Computed values

4H-SiC [P6_3mc], pair made of a substitutional boron impurity at the carbon site and a substitutional boron impurity at the silicon site, in its lowest form at each charge by DFT (r2SCAN) (remark: the pair may not be bound; not checked against measurements) => lowest of the three principal elastic dipole components, charge -2, Fermi level pinned to the VBM (positive = lattice dilation) -4.2 eV, second-largest principal value of the elastic dipole tensor Pij at q = -2 with the Fermi level at the valence band edge (positive sign for expansion) -3.7 eV, largest principal elastic dipole component, q = -2, Fermi level referenced to and set at the VBM (positive sign for lattice dilation) 4.5 eV
GaN, substitutional tungsten impurity at the gallium site, in its lowest form at each charge by DD-r2SCAN (remark: not checked against measurements) => lowest of the three principal elastic dipole components, charge +3, Fermi level pinned to the VBM (positive = lattice dilation) 3.2 eV, second-largest principal value of the elastic dipole tensor Pij at q = +3 with the Fermi level at the valence band edge (positive sign for expansion) 14.7 eV, largest principal elastic dipole component, q = +3, Fermi level referenced to and set at the VBM (positive sign for lattice dilation) 14.7 eV
α-Al2O3 [R-3c], substitutional bismuth impurity at the aluminum site, in its lowest form at each charge by hybrid DFT (HSE06) (remark: the supercell may bias an open shell's anisotropy; not checked against measurements) => lowest of the three principal elastic dipole components, charge +1, Fermi level pinned to the VBM (positive = lattice dilation) 23.3 eV, second-largest principal value of the elastic dipole tensor Pij at q = +1 with the Fermi level at the valence band edge (positive sign for expansion) 23.8 eV, largest principal elastic dipole component, q = +1, Fermi level referenced to and set at the VBM (positive sign for lattice dilation) 23.8 eV
diamond cubic Si [Fd-3m], interstitial C, in its lowest form at each charge by hybrid DFT (HSE06) => lowest of the three principal elastic dipole components, charge +1, Fermi level pinned to the VBM (positive = lattice dilation) -3.7 eV, second-largest principal value of the elastic dipole tensor Pij at q = +1 with the Fermi level at the valence band edge (positive sign for expansion) 6.3 eV, largest principal elastic dipole component, q = +1, Fermi level referenced to and set at the VBM (positive sign for lattice dilation) 14.7 eV
monoclinic HfO2, cobalt interstitial defect, in its lowest form at each charge by hybrid DFT (HSE06) (remark: the supercell may bias an open shell's anisotropy; not checked against measurements) => lowest of the three principal elastic dipole components, charge +3, Fermi level pinned to the VBM (positive = lattice dilation) 1.8 eV, second-largest principal value of the elastic dipole tensor Pij at q = +3 with the Fermi level at the valence band edge (positive sign for expansion) 12.1 eV, largest principal elastic dipole component, q = +3, Fermi level referenced to and set at the VBM (positive sign for lattice dilation) 16.6 eV
AlN, pair made of a substitutional silicon impurity at the aluminum site and the nitrogen self-interstitial, in its lowest form at each charge by DD-r2SCAN (remark: the pair may not be bound; not checked against measurements) => lowest of the three principal elastic dipole components, charge +2, Fermi level pinned to the VBM (positive = lattice dilation) 2.0 eV, second-largest principal value of the elastic dipole tensor Pij at q = +2 with the Fermi level at the valence band edge (positive sign for expansion) 11.6 eV, largest principal elastic dipole component, q = +2, Fermi level referenced to and set at the VBM (positive sign for lattice dilation) 22.1 eV
beta-Ga2O3, pair made of a substitutional lithium impurity at the gallium site and a substitutional nitrogen impurity at the oxygen site, in its lowest form at each charge by DD-r2SCAN (remark: the supercell may bias an open shell's anisotropy; not checked against measurements) => lowest of the three principal elastic dipole components, charge +1, Fermi level pinned to the VBM (positive = lattice dilation) 3.4 eV, second-largest principal value of the elastic dipole tensor Pij at q = +1 with the Fermi level at the valence band edge (positive sign for expansion) 6.9 eV, largest principal elastic dipole component, q = +1, Fermi level referenced to and set at the VBM (positive sign for lattice dilation) 9.6 eV
α-quartz SiO2 [P3221], interstitial Au, in its lowest form at each charge by DD-r2SCAN (remark: not checked against measurements) => lowest of the three principal elastic dipole components, charge +1, Fermi level pinned to the VBM (positive = lattice dilation) 3.4 eV, second-largest principal value of the elastic dipole tensor Pij at q = +1 with the Fermi level at the valence band edge (positive sign for expansion) 4.0 eV, largest principal elastic dipole component, q = +1, Fermi level referenced to and set at the VBM (positive sign for lattice dilation) 7.9 eV
beta-Si3N4, arsenic interstitial defect, in the lowest form on its migration path by hybrid DFT (HSE06) (remark: not checked against measurements) => lowest of the three principal elastic dipole components, charge -1, Fermi level pinned to the VBM (positive = lattice dilation) 7.0 eV, second-largest principal value of the elastic dipole tensor Pij at q = -1 with the Fermi level at the valence band edge (positive sign for expansion) 9.0 eV, largest principal elastic dipole component, q = -1, Fermi level referenced to and set at the VBM (positive sign for lattice dilation) 11.1 eV